{"compound": "GeHgSr2", "space_group": "#225", "method": "DFT (PBEsol)", "V/N [Å³ per atom]": 28.6}
{"compound": "F4NiSr (010)", "space_group": "#36", "system": "21.5 Å slab", "method": "DFT-LDA", "remark": "not the ground state", "largest local magnetic moment (spin contribution) [μB]": 1.671}
{"compound": "CeNi9Si2", "space_group": "#141", "system": "Pt on the Ni site (12-fold site), 1-in-18 replacement", "method": "HSE03", "D(E) averaged from about 0.4 eV below to about 0.4 eV above E_F [states/eV per atom]": 0.611}
{"compound": "AlCu5Pt6 (010)", "space_group": "#65", "system": "5.9 Å slab", "method": "r2SCAN+SOC", "remark": "doubtful: it includes the strain energy of another functional's geometry", "surface energy γ [J/m2]": 2.01}
{"compound": "Co5GeSi4", "space_group": "#83", "method": "DFT (r2SCAN)", "V/N [Å³ per atom]": 10.8}
{"compound": "Al2Ga4N5P", "space_group": "#8", "system": "neutral vacant Ga site (site 3 of 4), calculated in a cell of 36 atoms", "method": "AM05", "remark": "doubtful", "calculated maximum bandgap in the neighbourhood of the Fermi energy [eV]": 0.582}
{"compound": "B2Cu2O6Sr", "space_group": "#140", "system": "Ag on the Cu site, 1-in-8 replacement", "method": "HSEsol", "remark": "not the ground state", "calculated HOMO-LUMO gap [eV]": 2.288, "net spin magnetic moment per cell [μB]": 5.997, "largest local magnetic moment (spin contribution) [μB]": 0.704}
{"compound": "S8TaV2W", "space_group": "#156", "system": "neutral vacant S site (site 6 of 8), calculated in a cell of 36 atoms", "method": "rev-vdW-DF2", "average nearest-neighbor outward relaxation at the defect site [Å]": 0.355, "maximum displacement of a host atom from its unrelaxed position [Å]": 1.398}
{"compound": "Sc8Co3Au3Cu2", "space_group": "I4/mmm", "method": "DFT (PBEsol)", "V/N [Å³ per atom]": 16.8}
{"compound": "Ba2F6Ni", "system": "(0001) slab, around 9 Å in thickness, indices relative to the ordered structure's axes, outermost Ba exchanged for Sr", "method": "hybrid DFT (HSE06)", "calculated electronic band gap [eV]": 6.24}
{"compound": "Cl2FRb (110)", "space_group": "#123", "system": "11.2 Å slab", "method": "WC", "calculated minimum vertical band gap [eV]": 2.126}
{"compound": "CaITeTl", "system": "Br on the I site in a sheet, 1-in-9 replacement", "method": "DFT (PBEsol)", "remark": "doubtful", "ionization energy [eV]": 5.96}
{"compound": "C5MoTa2Zr2", "space_group": "#12", "system": "neutral vacant C site (next to 6 Ta), calculated in a cell of 30 atoms", "method": "optB88-vdW", "D(E) averaged from about 0.4 eV below to about 0.4 eV above E_F [states/eV per atom]": 0.302}
{"compound": "As2CaCo2", "space_group": "#139", "system": "neutral vacant As site, 25-site supercell, all Δμ = 0 relative to the elemental phases", "method": "DFT (r2SCAN)", "defect formation energy [eV]": 3.24}
{"compound": "F8SnSr2", "space_group": "#12", "system": "Sb on the Sn site, 1-in-4 replacement", "method": "DFT (r2SCAN)", "net spin magnetic moment per cell [μB]": 1, "largest local magnetic moment (spin contribution) [μB]": 0.226}
{"compound": "Ag5Pd4 (001)", "space_group": "#139", "system": "4.0 Å slab", "method": "HSE12s", "remark": "doubtful: it includes the strain energy of another functional's geometry", "surface energy γ [J/m2]": 1.10}
{"compound": "AgNiPt4 (101)", "space_group": "#123", "system": "8.0 Å slab", "method": "MACE-MPA-0 (machine-learned potential)", "surface energy γ [J/m2]": 1.71}
{"compound": "MnNbRuTi (110)", "space_group": "#216", "system": "8.6 Å slab", "method": "hybrid DFT (HSE06)", "remark": "doubtful: a missing or small moment may come from starting with too little spin, or none", "D(E) averaged from about 0.2 eV below to about 0.2 eV above E_F [states/eV per atom]": 0.367}
{"compound": "CNSc4Se2", "space_group": "#10", "method": "DFT (PBEsol)", "D(E) averaged from about 0.4 eV below to about 0.4 eV above E_F [states/eV per atom]": 0.277}
{"compound": "Al2Co3Ti (010)", "space_group": "#65", "system": "18.3 Å slab", "method": "BEEF-vdW", "remark": "doubtful: it includes the strain energy of another functional's geometry", "surface energy γ [J/m2]": 2.19}
{"compound": "AlInPSb (010)", "space_group": "#11", "system": "9.9 Å slab", "method": "r2SCAN+SOC", "surface energy γ [J/m2]": 0.37}
{"compound": "La3N3Ni2P2", "space_group": "#139", "method": "DFT (r2SCAN)", "D(E) averaged from about 0.4 eV below to about 0.4 eV above E_F [states/eV per atom]": 0.303}
{"compound": "AgGa3Al", "space_group": "P63mc", "system": "neutral Ag vacancy, 40-atom cell", "method": "mBEEF", "remark": "doubtful", "D(E) averaged from about 0.4 eV below to about 0.4 eV above E_F [states/eV per atom]": 0.336}
{"compound": "AuBaGa2", "system": "(11-20) slab, around 9 Å in thickness, indices relative to the ordered structure's axes, outermost Ga exchanged for Al", "method": "DFT-LDA", "calculated electronic band gap [eV]": 0.00}